Computed values

We ran GGA-PBE on ordered Ta₀.₅Nb₀.₅P (space group Imm2) and found that its N(E) within ~0.2 eV of EF is 0.184 states/eV per atom. When the tetragonal WSi₂(110) surface (6.9 Å thick) is calculated with GGA-PBE, the N(E) within ~0.2 eV of EF is 0.719 states/eV per atom. We ran GGA-PBE on the D022 TaAl₃(100) surface (3.9 Å thick) and found that its N(E) within ~0.2 eV of EF is 1.016 states/eV per atom. We ran LDA (VWN) on the (010) surface of TiAl2 (space group Cmmm) (6.1 Å film) and found that its N(E) within ~0.2 eV of EF is 0.449 states/eV per atom. When rock-salt ScSb (space group Fm-3m) is calculated with GGA-PBEsol, the N(E) within ~0.2 eV of EF is 0.186 states/eV per atom and the mean magnitude of the group velocity on the Fermi surface is 6.572 10⁵ m/s. We ran GGA-PBEsol on the ordered TiSi₀.₅Ge₀.₅(100) surface (space group C2/m) (8.7 Å thick) and found that its N(E) within ~0.2 eV of EF is 0.759 states/eV per atom. We ran GGA-PBEsol on a (0001)-oriented slab of intermetallic TaMo₄ (slab thickness ca. 14 Å, Miller indices {111} in the underlying cubic lattice, W substitution at the outermost Mo positions) and found that its N(E) within ~0.2 eV of EF is 0.702 states/eV per atom. We ran GGA-PBEsol on B20 NiSi and found that its N(E) within ~0.2 eV of EF is 0.332 states/eV per atom. When the intermetallic Fe₂CoNi(100) surface (space group I4̄m2) (6.9 Å thick) is calculated with GGA-PBEsol, the N(E) within ~0.2 eV of EF is 1.065 states/eV per atom, the spin polarisation near the Fermi level is -64.13 % and the max. atomic spin moment ms is 2.852 μ_B. We ran revPBE on a (010)-oriented slab of chromium manganese arsenide CrMnAs₂ (roughly 12 angstroms thick, using the ordered phase's crystallographic axes, outermost chromium atoms replaced by iron) and found that its N(E) within ~0.2 eV of EF is 0.673 states/eV per atom, its spin polarisation near the Fermi level is -18.11 % and its max. atomic spin moment ms is 2.325 μ_B. When the gold copper antimonide AuCuSb (space group Pmm2) is calculated with GGA-PBEsol, the N(E) within ~0.2 eV of EF is 0.366 states/eV per atom. We ran GGA-PBE on the manganese nickel oxide Mn₂NiO₃ (space group P3̄m1) and found that its N(E) within ~0.2 eV of EF is 1.089 states/eV per atom, its spin polarisation near the Fermi level is -31.87 % and its max. atomic spin moment ms is 4.098 μ_B.